At the r²SCAN level, a (10-10) film of Ni6Zn2Ge (thickness t ≈ 12 Å (ordered-cell indices)) shows a near-Fermi-level density of states (DOS, window half-width ≈ 0.2 eV) of 0.791 states/eV per atom.

At the r²SCAN+SOC level, Pt4Pd3 (space group Immm, No. 71) shows a near-Fermi-level density of states (DOS, window half-width ≈ 0.2 eV) of 1.656 states/eV per atom.

According to GGA-PBEsol, Sc5SiS5(100) surface (space group C2/m, No. 12) (5.5-Å-thick slab) has a near-Fermi-level density of states (DOS, window half-width ≈ 0.2 eV) of 0.318 states/eV per atom.

According to r²SCAN+SOC, BaRhIrSn2(100) surface (space group P4/nmm, No. 129) (9.2-Å-thick slab) has a near-Fermi-level density of states (DOS, window half-width ≈ 0.2 eV) of 0.599 states/eV per atom.

At the r²SCAN level, a (100) film of Rh3Pt7 (approximately 14 Å thick, {110} in cubic notation, with gold replacing the outermost platinum) shows a near-Fermi-level density of states (DOS, window half-width ≈ 0.2 eV) of 1.643 states/eV per atom.

At the GGA-PBEsol level, Y2CuGa(110) surface (space group Fm-3m, No. 225) (9.9-Å-thick slab) (remark: doubtful) shows a near-Fermi-level density of states (DOS, window half-width ≈ 0.2 eV) of 0.854 states/eV per atom.

At the TASK level, the (10-10) surface of ZrNbMn4 (space group P-3m1) (12.5 Å film) shows a near-Fermi-level density of states (DOS, window half-width ≈ 0.2 eV) of 0.634 states/eV per atom, a spin polarization P close to the Fermi level of -18.75 % and a highest spin magnetic moment among all atomic sites of 4.192 μB.

At the HSE level, the (100) surface of Ti2WGe2 (space group P4/mbm) (13.2 Å film) shows a near-Fermi-level density of states (DOS, window half-width ≈ 0.2 eV) of 0.426 states/eV per atom.